Simulation summary

transition-state theory on optB88-vdW//r²SCAN+rVV10 (no better than guessing on published processes) run on bare Ru(0001) versus amorphous HfO2 with 6.7 OH per nm², initial uptake of tetrakis(dimethylamido)hafnium after the inhibitor C6H6 (100 Pa; a layer with a one-molecule gap in each cell wherever it stays), precursor at 10 Pa (remark: r2SCAN+rVV10 missed its lab check on sticking probabilities; first steps on ideal surfaces, not a film's selectivity; one patch of a glass that a learned potential made; the limits are for a further step that takes 1 s or no time; this approach missed its lab check on selectivity; uptake on Ru(0001) is rough) finished: lower estimate of log10 of the relative uptake rate, Ru(0001) vs. HfO2, at T = 150 °C = -6.2, upper limit of the common logarithm of the uptake rate on Ru(0001) divided by that on HfO2, 150 °C = -3.7